{"formula": "rock-salt ZrN", "sg": "Fm-3m", "case": "Ge on Zr's site next to a vacancy of Zr, in the lowest form on its migration path", "xc": "RPBE", "remark": "a rival form or path lies close; not checked against measurements", "P_min, lowest principal value of the elastic dipole tensor Pij (P > 0 for expansion) [eV]": -2.7, "intermediate eigenvalue of the elastic dipole tensor (positive for lattice expansion) [eV]": -1.7, "largest principal value of the elastic dipole tensor (positive for lattice expansion) [eV]": -1.7}
{"formula": "cubic Sc2O3", "sg": "Ia-3", "case": "F on O's site next to Zr on Sc's site, in its lowest form at each charge", "xc": "DD-r2SCAN", "remark": "the supercell may bias an open shell's anisotropy; not checked against measurements", "minimum principal component of the elastic dipole tensor, charge state -1, Fermi level at the valence band maximum (positive for expansion) [eV]": 10.1, "median eigenvalue of Pij for q = -1 and EF = Ev (positive = lattice expansion) [eV]": 11.0, "largest principal elastic dipole component, q = -1, Fermi level referenced to and set at the VBM (positive sign for lattice dilation) [eV]": 13.2}
{"formula": "hexagonal gallium nitride", "case": "Nb on the Ga site (Nb_Ga), ground-state structure at each charge state q", "xc": "DD-r2SCAN", "remark": "not checked against measurements", "minimum principal component of the elastic dipole tensor, charge state +1, Fermi level at the valence band maximum (positive for expansion) [eV]": 2.9, "median eigenvalue of Pij for q = +1 and EF = Ev (positive = lattice expansion) [eV]": 9.2, "largest principal elastic dipole component, q = +1, Fermi level referenced to and set at the VBM (positive sign for lattice dilation) [eV]": 11.8}
{"formula": "bixbyite In2O3", "sg": "Ia-3", "case": "Mg on In's site next to Sn on In's site, in its lowest form at each charge", "xc": "DD-r2SCAN", "remark": "not checked against measurements", "P_min (q = 0), lowest principal value of the elastic dipole tensor Pij (P > 0 for expansion) [eV]": -8.7, "median of the three elastic dipole tensor eigenvalues for the defect with charge 0 (positive when the crystal tends to expand) [eV]": -7.7, "largest principal value of the elastic dipole tensor in charge state 0 (positive for lattice expansion) [eV]": -6.0}
{"formula": "zinc blende ZnSe", "case": "Cu on the Zn site (Cu_Zn), ground-state structure at each charge state q", "xc": "r2SCAN", "remark": "not checked against measurements", "P_min (q = 0), lowest principal value of the elastic dipole tensor Pij (P > 0 for expansion) [eV]": -3.7, "median of the three elastic dipole tensor eigenvalues for the defect with charge 0 (positive when the crystal tends to expand) [eV]": -0.7, "largest principal value of the elastic dipole tensor in charge state 0 (positive for lattice expansion) [eV]": -0.7}
{"formula": "disilicon dinitride oxide", "sg": "Cmc21", "case": "vanadium on the Si site, ground-state structure at each charge state q", "xc": "HSE06", "remark": "not checked against measurements", "minimum principal component of the elastic dipole tensor, charge state +1, Fermi level at the valence band maximum (positive for expansion) [eV]": 1.0, "median eigenvalue of Pij for q = +1 and EF = Ev (positive = lattice expansion) [eV]": 2.5, "largest principal elastic dipole component, q = +1, Fermi level referenced to and set at the VBM (positive sign for lattice dilation) [eV]": 3.4}
{"formula": "4H-silicon carbide", "sg": "P63mc", "case": "Sc–B defect pair (Sc_Si–B_Si), ground-state structure at each charge state q", "xc": "r2SCAN", "remark": "the pair may not be bound; not checked against measurements", "minimum principal component of the elastic dipole tensor, charge state -2, Fermi level at the valence band maximum (positive for expansion) [eV]": 4.6, "median eigenvalue of Pij for q = -2 and EF = Ev (positive = lattice expansion) [eV]": 4.9, "largest principal elastic dipole component, q = -2, Fermi level referenced to and set at the VBM (positive sign for lattice dilation) [eV]": 6.2}
{"formula": "monoclinic gallium(III) oxide", "case": "H–Ca defect pair (H_i–Ca_Ga), ground-state structure at each charge state q", "xc": "HSEsol", "remark": "the supercell may bias an open shell's anisotropy; not checked against measurements", "minimum principal component of the elastic dipole tensor, charge state +1, Fermi level at the valence band maximum (positive for expansion) [eV]": 6.1, "median eigenvalue of Pij for q = +1 and EF = Ev (positive = lattice expansion) [eV]": 15.1, "largest principal elastic dipole component, q = +1, Fermi level referenced to and set at the VBM (positive sign for lattice dilation) [eV]": 17.1}
{"formula": "ferroelectric orthorhombic hafnia", "case": "vacancy–Y defect pair (V_O–Y_Hf), ground-state structure at each charge state q", "xc": "DD-r2SCAN", "remark": "not checked against measurements", "minimum principal component of the elastic dipole tensor, charge state +1, Fermi level at the valence band maximum (positive for expansion) [eV]": 4.0, "median eigenvalue of Pij for q = +1 and EF = Ev (positive = lattice expansion) [eV]": 7.4, "largest principal elastic dipole component, q = +1, Fermi level referenced to and set at the VBM (positive sign for lattice dilation) [eV]": 11.0}
{"formula": "α-Al2O3", "sg": "R-3c", "case": "C on O's site next to Si on Al's site, in its lowest form at each charge", "xc": "HSE06", "remark": "the supercell may bias an open shell's anisotropy; not checked against measurements", "P_min (q = 0), lowest principal value of the elastic dipole tensor Pij (P > 0 for expansion) [eV]": 0.1, "median of the three elastic dipole tensor eigenvalues for the defect with charge 0 (positive when the crystal tends to expand) [eV]": 5.2, "largest principal value of the elastic dipole tensor in charge state 0 (positive for lattice expansion) [eV]": 7.9}
{"formula": "wurtzite aluminum nitride", "case": "Y–Mg defect pair (Y_Al–Mg_Al), ground-state structure at each charge state q", "xc": "HSE06", "remark": "not checked against measurements", "P_min (q = 0), lowest principal value of the elastic dipole tensor Pij (P > 0 for expansion) [eV]": 14.4, "median of the three elastic dipole tensor eigenvalues for the defect with charge 0 (positive when the crystal tends to expand) [eV]": 25.3, "largest principal value of the elastic dipole tensor in charge state 0 (positive for lattice expansion) [eV]": 26.5}
{"formula": "monoclinic zirconium dioxide", "case": "Si–C defect pair (Si_Zr–C_O), ground-state structure at each charge state q", "xc": "DD-r2SCAN", "remark": "the supercell may bias an open shell's anisotropy; not checked against measurements", "minimum principal component of the elastic dipole tensor, charge state +3, Fermi level at the valence band maximum (positive for expansion) [eV]": -5.2, "median eigenvalue of Pij for q = +3 and EF = Ev (positive = lattice expansion) [eV]": -1.0, "largest principal elastic dipole component, q = +3, Fermi level referenced to and set at the VBM (positive sign for lattice dilation) [eV]": 6.3}
{"formula": "zinc-blende InP", "sg": "F-43m", "case": "S on P's site next to a vacancy of In, in its lowest form at each charge", "xc": "r2SCAN", "minimum principal component of the elastic dipole tensor, charge state -1, Fermi level at the valence band maximum (positive for expansion) [eV]": -9.9, "median eigenvalue of Pij for q = -1 and EF = Ev (positive = lattice expansion) [eV]": -5.8, "largest principal elastic dipole component, q = -1, Fermi level referenced to and set at the VBM (positive sign for lattice dilation) [eV]": -4.1}
{"formula": "diamond (carbon)", "case": "O–Mg defect pair (O_C–Mg_C), ground-state structure at each charge state q", "xc": "HSE06", "minimum principal component of the elastic dipole tensor, charge state -1, Fermi level at the valence band maximum (positive for expansion) [eV]": 23.8, "median eigenvalue of Pij for q = -1 and EF = Ev (positive = lattice expansion) [eV]": 30.6, "largest principal elastic dipole component, q = -1, Fermi level referenced to and set at the VBM (positive sign for lattice dilation) [eV]": 53.0}
{"formula": "diamond-cubic germanium", "sg": "Fd-3m", "case": "H–Ga defect pair (H_i–Ga_Ge), ground-state structure at each charge state q", "xc": "HSE06", "P_min (q = 0), lowest principal value of the elastic dipole tensor Pij (P > 0 for expansion) [eV]": 4.2, "median of the three elastic dipole tensor eigenvalues for the defect with charge 0 (positive when the crystal tends to expand) [eV]": 4.2, "largest principal value of the elastic dipole tensor in charge state 0 (positive for lattice expansion) [eV]": 7.2}
{"formula": "boron nitride", "sg": "F-43m", "case": "vacancy–Mg defect pair (V_B–Mg_B), in the most stable geometry along its diffusion pathway", "xc": "PBEsol", "remark": "the pair may not be bound; not checked against measurements", "minimum principal component of the elastic dipole tensor, charge state -4, Fermi level at the valence band maximum (positive for expansion) [eV]": 33.6, "median eigenvalue of Pij for q = -4 and EF = Ev (positive = lattice expansion) [eV]": 34.8, "largest principal elastic dipole component, q = -4, Fermi level referenced to and set at the VBM (positive sign for lattice dilation) [eV]": 35.4}
{"formula": "sphalerite (zinc sulphide)", "case": "Pt interstitial (Pt_i), in the most stable geometry along its diffusion pathway", "xc": "HSE06", "remark": "not checked against measurements", "P_min (q = 0), lowest principal value of the elastic dipole tensor Pij (P > 0 for expansion) [eV]": 8.9, "median of the three elastic dipole tensor eigenvalues for the defect with charge 0 (positive when the crystal tends to expand) [eV]": 9.1, "largest principal value of the elastic dipole tensor in charge state 0 (positive for lattice expansion) [eV]": 14.4}
{"formula": "zinc telluride", "sg": "F-43m", "case": "H–P defect pair (H_i–P_Te), ground-state structure at each charge state q", "xc": "r2SCAN", "remark": "the pair may not be bound; not checked against measurements", "minimum principal component of the elastic dipole tensor, charge state -2, Fermi level at the valence band maximum (positive for expansion) [eV]": -5.3, "median eigenvalue of Pij for q = -2 and EF = Ev (positive = lattice expansion) [eV]": -4.1, "largest principal elastic dipole component, q = -2, Fermi level referenced to and set at the VBM (positive sign for lattice dilation) [eV]": -3.3}
{"formula": "rutile GeO2", "sg": "P42/mnm", "case": "Ga on Ge's site next to Sb on Ge's site, in its lowest form at each charge", "xc": "DD-r2SCAN", "remark": "not checked against measurements", "P_min (q = 0), lowest principal value of the elastic dipole tensor Pij (P > 0 for expansion) [eV]": 12.2, "median of the three elastic dipole tensor eigenvalues for the defect with charge 0 (positive when the crystal tends to expand) [eV]": 15.8, "largest principal value of the elastic dipole tensor in charge state 0 (positive for lattice expansion) [eV]": 19.7}
{"formula": "rhombohedral perovskite LAO", "case": "C interstitial (C_i), in the most stable geometry along its diffusion pathway", "xc": "HSE06", "remark": "rough, as the host's stress is far from linear; a rival form or path lies close; not checked against measurements", "minimum principal component of the elastic dipole tensor, charge state -2, Fermi level at the valence band maximum (positive for expansion) [eV]": 12.7, "median eigenvalue of Pij for q = -2 and EF = Ev (positive = lattice expansion) [eV]": 25.9, "largest principal elastic dipole component, q = -2, Fermi level referenced to and set at the VBM (positive sign for lattice dilation) [eV]": 33.6}
{"formula": "zinc blende gallium arsenide", "case": "N–Cu defect pair (N_As–Cu_Ga), ground-state structure at each charge state q", "xc": "DD-r2SCAN", "remark": "the spin is unsure", "P_min (q = 0), lowest principal value of the elastic dipole tensor Pij (P > 0 for expansion) [eV]": -18.6, "median of the three elastic dipole tensor eigenvalues for the defect with charge 0 (positive when the crystal tends to expand) [eV]": -18.6, "largest principal value of the elastic dipole tensor in charge state 0 (positive for lattice expansion) [eV]": -9.6}
{"formula": "rock salt magnesium oxide", "case": "vacancy–Ti defect pair (V_O–Ti_Mg), ground-state structure at each charge state q", "xc": "DD-r2SCAN", "remark": "the supercell may bias an open shell's anisotropy; not checked against measurements", "P_min (q = 0), lowest principal value of the elastic dipole tensor Pij (P > 0 for expansion) [eV]": 4.1, "median of the three elastic dipole tensor eigenvalues for the defect with charge 0 (positive when the crystal tends to expand) [eV]": 5.9, "largest principal value of the elastic dipole tensor in charge state 0 (positive for lattice expansion) [eV]": 5.9}
{"formula": "theta-tantalum nitride", "sg": "P-6m2", "case": "vacancy–As defect pair (V_N–As_N), in the most stable geometry along its diffusion pathway", "xc": "PBEsol", "remark": "a rival form or path lies close; a doubtful electronic state; not checked against measurements", "P_min, lowest principal value of the elastic dipole tensor Pij (P > 0 for expansion) [eV]": 29.4, "intermediate eigenvalue of the elastic dipole tensor (positive for lattice expansion) [eV]": 29.4, "largest principal value of the elastic dipole tensor (positive for lattice expansion) [eV]": 31.3}
{"formula": "cubic Y2O3", "sg": "Ia-3", "case": "F on O's site next to Zr on Y's site, in its lowest form at each charge", "xc": "DD-r2SCAN", "remark": "the supercell may bias an open shell's anisotropy; not checked against measurements", "minimum principal component of the elastic dipole tensor, charge state +1, Fermi level at the valence band maximum (positive for expansion) [eV]": -5.3, "median eigenvalue of Pij for q = +1 and EF = Ev (positive = lattice expansion) [eV]": -1.9, "largest principal elastic dipole component, q = +1, Fermi level referenced to and set at the VBM (positive sign for lattice dilation) [eV]": -0.2}